Calculated properties

## LuKSe₂ (P-3m1), ε_biax = +2% in the (10-10) plane
DFT-r2SCAN results
lowest optical phonon at the zone centre (negative if imaginary): 72.67 cm⁻¹
mean electronic relative permittivity: 4.905
long-wavelength refractive index (mean over directions): 2.215

## HgCd₃STe₃ (Pm)
Stillinger-Weber (force field) results
bulk modulus: 46 GPa

## Ta2HfNbC2 (P-1)
DFT-HSE06 results
remark: doubtful: this method may have relaxed the cell to another structure than the given one
density of states within about 0.4 eV of the Fermi level: 0.402 states/eV per atom

## NbPt2 (Fd-3m)
DFT-r2SCAN results
lowest optical phonon at the zone centre (negative if imaginary): -68.51 cm⁻¹

## Sb₃Al₂N₅ (I-4m2), lattice fixed to that of In₃Al₂N₅
DFT-PBEsol results
density of states within about 0.2 eV of the Fermi level: 0.353 states/eV per atom

## GaFe₂Mn (Fm-3m)
DFT-HSE06 results
remark: not the ground state; doubtful
volume: 14.2 Å³ per atom

## Nb₂LuK₃O₈ (P-3m1)
AM05 results
theoretical smallest direct gap: 4.326 eV

## PdAuCuSn2 (P3m1)
BLYP results
density of states within about 0.2 eV of the Fermi level: 0.367 states/eV per atom

## Al₈CoTi₂ (P4/mmm)
HISS+SOC results
density of states within about 0.4 eV of the Fermi level: 0.322 states/eV per atom

## ZnCd₄STe₄ (R3m)
SCAN+rVV10 results
mean electron effective mass: 0.09 electron masses

## strontium peroxide (SrO₂) (Cmcm)
DFT (LDA) results
lowest optical phonon at the zone centre (negative if imaginary): 107.2 cm⁻¹

## NSe₂O (P-1), at a pressure of 1 GPa
HSE06+D3(BJ) results
remark: without LO-TO splitting
highest zone-center phonon frequency: 903 cm⁻¹